DFT results

Crystal, Case, Functional, Remark, "Core-level Mo 3d5/2 binding energy (from the Fermi level, calibrated to one measured line) [eV]", Core-level Mo 3d5/2 binding-energy shift (relative to the substrate's own line) [eV]
bare Mo(110) slab, "surface Mo atom (bonded to 10 Mo, and to C of the adsorbate; level with the adsorbate-free surface's top heavy atom; one of 5 alike) beside reacted GaMe3 (split into CH3Ga (on Mo) and 2 × CH3 (on Mo)), surface coverage 0.89 nm⁻²", RPBE ΔSCF on r2SCAN+rVV10 geometries, "its lab check passed, but had no case like this; other products may be lower", 227.73, -0.17